Simulation summary

formula & space group & system & functional & remark & result \\
\hline
cubic Al$_4$Sb$_3$As & P$\bar{4}$3m, #215 & Co$_\text{Al}$, ordered phase of the alloy & r2SCAN+rVV10 with HSE06 band edges & this method missed its lab check & highest stable defect charge state 0.00 e; lowest stable net charge -1 e \\
stibnite Sb2S3 & Pnma & Ca on Sb's site, on the 4c site with 6 S neighbours at a mean 2.84 Å & hybrid DFT (HSE06) & a lower state may be missing; not checked against measurements & highest stable defect charge state 1 e; lowest stable net charge -1 e \\
ferroelectric lithium niobate & - & Ba$_\text{Nb}$ & hybrid DFT (HSE06) & - & highest stable defect charge state 3 e; lowest stable net charge -3 e \\
cubic scandium oxide & Ia$\bar{3}$, #206 & Ti$_\text{i}$ & r2SCAN with HSE06 band edges & a lower state may be missing & highest stable defect charge state 4 e \\
luzonite Ga$_3$AlAs$_4$ & - & Ti$_\text{Ga}$, ordered phase of the alloy & hybrid DFT (HSE06) & this method missed its lab check & highest stable defect charge state 1 e; lowest stable net charge -1 e \\
zinc-blende cadmium telluride & F$\bar{4}$3m, #216 & Sb$_\text{Te}$ & DD-RSH-CAM & a lower state may be missing; a further charge may be stable; this method missed its lab check & highest stable defect charge state 1 e; lowest stable net charge -1 e \\
tetragonal perovskite lead titanate & - & Rh$_\text{Pb}$ & hybrid DFT (HSE06) & - & highest stable defect charge state 1 e; lowest stable net charge -1 e \\
PbZrO3 & Pbam & S on O's site, on the 4f site with 2 Zr neighbours at a mean 2.05 Å & r2SCAN with HSE06 band edges & a lower state may be missing; a further charge may be stable & highest stable defect charge state 6 e \\
1T-hafnium disulfide & P$\bar{3}$m1, #164 & Re$_\text{Hf}$ & hybrid DFT (HSE06) & - & highest stable defect charge state 0.00 e; lowest stable net charge -1 e \\
triclinic Ge$_4$SeS$_3$ & P$\bar{1}$, #2 & Ta$_\text{Ge}$, alloy with ordered site occupancy, 2i crystallographic site with 3 adjacent sulfur atoms, 2.44 Å away on average & r2SCAN+rVV10 with HSE06 band edges & a charge may not be stable & highest stable defect charge state 3 e; lowest stable net charge -2 e \\
normal spinel magnesium aluminate & - & Ag$_\text{i}$ & hybrid DFT (HSE06) & a lower state may be missing; this method missed its lab check & highest stable defect charge state 3 e; lowest stable net charge -1 e \\
rhombohedral antimony telluride & R$\bar{3}$m, #166 & Fe$_\text{i}$ & hybrid DFT (HSE06) & a lower state may be missing; a further charge may be stable; this method missed its lab check & highest stable defect charge state 2 e; lowest stable net charge 0.00 e \\
zinc-blende ZnSe & F$\bar{4}$3m, #216 & Pt$_\text{i}$ & hybrid DFT (HSE06) & a lower state may be missing; a further charge may be stable; this method missed its lab check & highest stable defect charge state 2 e; lowest stable net charge 0.00 e \\
tetragonal zinc orthostannate & P4$_1$22, #91 & Ru$_\text{Sn}$ & DD-RSH-CAM & the carriers may be the host's own; a charge may not be stable & highest stable defect charge state 2 e \\
ferroelectric LiTaO3 & R3c & interstitial Au & hybrid DFT (HSE06) & a further charge may be stable; a lower state may be missing; the guest may have taken a host atom's site; this method missed its lab check & highest stable defect charge state 5 e; lowest stable net charge 0.00 e \\
triclinic Ge$_4$Se$_3$S & P$\bar{1}$, #2 & Ta$_\text{Ge}$, at the 2i position of the ordered alloy, a site surrounded by 1 S and 2 Se atoms at 2.53 Å on average & hybrid DFT (HSE06) & a charge may not be stable & highest stable defect charge state 3 e; lowest stable net charge -2 e \\
monoclinic BiSbTe$_3$ & P2/m, #10 & Ga$_\text{Bi}$, ordered phase of the alloy & hybrid DFT (HSE06) & a further charge may be stable; a charge may not be stable; this method missed its lab check & highest stable defect charge state 0.00 e \\
hexagonal lanthanum oxide & P$\bar{3}$m1, #164 & Au$_\text{La}$ & DD-RSH-CAM & a further charge may be stable; the carriers may be the host's own; a charge may not be stable & highest stable defect charge state 4 e \\
paraguanajuatite (bismuth selenide) & - & Ni$_\text{Bi}$ & DD-RSH-CAM & a further charge may be stable; this method missed its lab check & highest stable defect charge state 0.00 e; lowest stable net charge -1 e \\
tetragonal InAlP$_2$ & P$\bar{4}$m2, #115 & Mn$_\text{Al}$ & r2SCAN with HSE06 band edges & this method missed its lab check & highest stable defect charge state 1 e; lowest stable net charge -1 e \\
α-beryllium oxide & - & Nb$_\text{Be}$ & DD-RSH-CAM & - & highest stable defect charge state 3 e \\
zinc-blende ZnTe & - & Fe$_\text{i}$ & DD-RSH-CAM & a lower state may be missing; this method missed its lab check & highest stable defect charge state 2 e \\
zinc-blende AlP & F-43m & Pd on Al's site & hybrid DFT (HSE06) & - & highest stable defect charge state 1 e \\